Compound & Space group & Case & Theory & Remark & Result \\
\hline
diamond cubic silicon & Fd$\bar{3}$m & Re interstitial ($\mathrm{Re_{i}}$), overall spin moment 0 μB when the defect charge is +1, 1 μB when it is 0 & HISS & such barriers missed their lab check, and real ones can be far lower & Marcus-theory energy barrier to electron capture, initial charge +1 1.74 eV \\
monoclinic hafnium oxide & P2$_{1}$/c & Co dopant on a Hf site (CoHf), overall spin moment 4 μB when the defect charge is -1, 3 μB when it is -2 & DD-r²SCAN & the host also self-traps holes; such barriers missed their lab check, and real ones can be far lower & E$_{b}$ (Marcus), hole capture, q = -2 0.57 eV \\
beta-Si3N4 & P63/m & Os on Si's site, net spin 1 μB at charge +1 and 0 μB at charge 0 & HSE06 & such barriers missed their lab check, and real ones can be far lower & E$_{b}$ (Marcus), hole capture, q = 0 0.26 eV \\
4H-silicon carbide & P6$_{3}$mc & Ir dopant on a Si site (IrSi), at a hexagonal (h) Si lattice site, total spin moment 0 μB in the +1 charge state and 1 μB in the 0 charge state & DD-r²SCAN & such barriers missed their lab check, and real ones can be far lower & Marcus-theory energy barrier to electron capture, initial charge +1 1.35 eV; classical hole trapping barrier from configuration-coordinate potential energy curves, defect charge 0 before capture 2.45 eV; E$_{b}$ (Marcus), hole capture, q = 0 2.06 eV \\
alpha-quartz silica & - & Hg dopant on a Si site (HgSi), overall spin moment 1 μB when the defect charge is +1, 0 μB when it is 0 & HISS & it has rearranged away from the named sites; the same atoms are lower as another defect; such barriers missed their lab check, and real ones can be far lower & E$_{b}$ (Marcus), hole capture, q = 0 0.00 eV \\